Computed values

MgZr2Pt4Zn (R3m), R3m order with 50% unlike pairs by r2SCAN+SOC (remark: doubtful: it includes the strain energy of another functional's geometry) → relative energy taking the R-3m atomic ordering with 100% unlike-species pairs as zero 65.34 meV/atom
Fe-Cu-Al compound FeCu<sub>2</sub>Al<sub>4</sub> (R-3m), R-3m chemical order, 50% hetero-pairs by r²SCAN → relative energy taking the R-3m atomic ordering with 100% unlike-species pairs as zero 75.80 meV/atom